Computed values

Formula  Symmetry  Functional  Lowest optical phonon at the zone centre (negative if imaginary) [cm⁻¹]
Ir3Pb  Pm-3m  DFT-r2SCAN  60.56